First-principles data

GGA-PBE gives monoclinic Li8Au4Ga2AsP (#6) (remark: doubtful: it includes the strain energy of another functional's geometry) a mixing energy relative to Li4Au2GaAs and Li4Au2GaP in the R3m structure of 0.594 meV per atom.